DFT results

DFT-r2SCAN gives a (1 1 0)-oriented Heusler CuNi$_{2}$Sb surface (8.3-Å-thick slab) a work function of 4.7 eV.
DFT-r2SCAN predicts that a (110)-oriented slab of InSb (thickness: approx. 8 Å) has a work function of 4.8 eV.
DFT-PBEsol gives a (0001) film of MoPt3Pd3 (about 9 Å thick (on the ordered crystal's own axes), with Cu for the outermost Pd) a work function of 5.1 eV.
DFT-r2SCAN predicts that a (1 1 0)-oriented AgPdZr surface [I4mm, No. 107] (12.3-Å-thick slab) has a work function of 4.2 eV.
HISS predicts that a (1 1 0)-oriented Cr$_{4}$Mo$_{3}$ surface [I4/mmm, No. 139] (10.5-Å-thick slab) has a work function of 4.7 eV.
HSE12s predicts that a (1 0 0)-oriented Pd$_{2}$BaSb$_{2}$ surface [P4/nmm, No. 129] (7.1-Å-thick slab) has a work function of 3.8 eV.
WC predicts that a (1 1 0)-oriented MnWTa$_{2}$ surface [P4/mmm, No. 123] (4.4-Å-thick slab) has a work function of 4.6 eV.
DFT-PBEsol gives a (10-10)-oriented PdCo$_{2}$ surface [P-62m, No. 189] (11.7-Å-thick slab) a work function of 4.6 eV.
DFT-PBEsol gives a (1 1 0)-oriented Al$_{2}$Sr$_{3}$Ge$_{4}$ surface [C2/m, No. 12] (7.9-Å-thick slab) a work function of 3.1 eV.
DFT-PBEsol predicts that CdF6K2Na(100) surface [I4/m] (9.0-Å-thick slab) has a work function of 7.7 eV.
DFT-r2SCAN predicts that a (0 1 0)-oriented Al$_{2}$Fe$_{2}$La$_{2}$C surface [C2/m, No. 12] (4.2-Å-thick slab) has a work function of 3.3 eV.
DFT-PBEsol gives a lead-for-antimony substitution (Pb$_{Sb}$) in a sheet of Sb$_{2}$Te$_{3}$ (with 12.5% lead) (remark: doubtful) a work function of 5.0 eV.